DFT results

Crystal, Symmetry, System, Functional, Calculated smallest direct gap [eV], expt.
rutile titanium(IV) oxide, -, -, HSE06, 3.335, smallest direct gap 3.2 eV (rutile)
tetragonal lead(II) zirconate, P4mm, -, PBEsol, 2.581, -
ZrSnS4, P3m1, on the lattice of TiSnS4, HSE06, 2.100, -
thortveitite-type indium pyrosilicate, -, +2.25% isotropic strain within the (100) plane, PBE, 2.433, -
tetragonal ordered AlP0.8As0.2, I-4, "biaxially strained by -3% in the (001) plane, cell otherwise fixed", PBEsol, 1.556, -
matlockite-type SrFCl, P4/nmm, -, r2SCAN, 6.509, -
CaBe3O4, P-62c, -, PBE0@PBE, 6.202, -
Ga2AlP3, I-4m2, -2.4% biaxial strain in the (001) plane, PBE, 1.924, -
trigonal AlInBN3, P3m1, -, r2SCAN, 1.430, -
cubic ordered AlSb0.25P0.75, P-43m, using the Al4AsP3 cell parameters, HSE06@PBE, 1.042, -
trigonal Ga2In2SSe3, P3m1, -, HSE06, 1.179, -
rhombohedral NbTaK2S6, R3m, P = 4 GPa, r2SCAN, 0.472, -
Cs2BrI, P4/mmm, -, GW (G₀W₀@PBE), 5.597, -
Sb8Se6Te5S, -, "sheet, +3% biaxial strain in its plane", HSE06@PBE, 1.036, -
tetragonal HfZrCa2O6, P4/mmm, -, HSEsol, 5.339, -
Nb2O5, I4/mmm, -, PBE0@PBE, 3.580, "Nb2O5 (orthorhombic, Pbam): band gap 3.5 eV"
tetragonal ordered Mg0.5Zn0.5Se, P-4m2, -, HSE06@PBE, 2.648, -
orthorhombic sulphuric acid, P2_12_12_1, -, HSE06@PBE, 8.553, -
KScZr2O6, Amm2, at 16 GPa, HSEsol, 5.591, -
orthorhombic lithium metatantalate, Cmcm, -, HSE06, 5.361, LiTaO3 (R3c): smallest direct gap 4.9 eV (298 K)
tetragonal Sn2BiKO6, P4/mmm, -, HSE06@PBE, 4.347, -
tetragonal SnZrSr2O6, P4/mmm, P = 6 GPa, PBEsol, 3.022, -
tetragonal Zr2CaBaO6, P4/mmm, -, HSEsol, 5.114, -
trigonal Mg6S5Se, P3m1, +2% isotropic strain within the (10-10) plane, PBE0@PBE, 4.165, -
In2GaN3, P3m1, -, RPBE, 0.313, -
trigonal ZrSiC2, P3m1, "[1-100] axis strained by +3%, remaining dimensions unchanged", HSE06@PBE, 1.450, -
monoclinic ScLaSi2O7, C2, using the LuScSi2O7 cell parameters, HSE06, 6.987, -
hexagonal AgLi5Te3, P-62m, -, HSE06@PBE, 1.321, -
trigonal ScYBN3, P3m1, -, r2SCAN, 1.674, -
orthorhombic perovskite barium metatitanate, -, +1% isotropic strain within the (001) plane, GW (G₀W₀@PBE), 4.492, "unstrained BaTiO3 (tetragonal, P4mm): smallest direct gap 3.05 eV (single crystal, 298 K, from k^2 extrapolation, optical absorption edge)"
monoclinic PtHfS4, P2/m, -, LDA, 0.793, -
tetragonal Ta2AgLaO7, I-4m2, uniaxially strained by -3% along [110], PBE, 1.349, -